DFT results

Compound  Symmetry  Method  V-number  Spread of the absorption onset energy E_onset between polarisations [eV]  IPA optical dielectric constant  Photovoltaic efficiency limit for an absorber thickness of 500 nm [%]  Optical absorption coefficient α at 589 nm [per μm]
Ba4Zr2SnTeO12  R3  r2SCAN with independent particles and HSE06's gap  16.8  0.00  4.66  1.2  0.00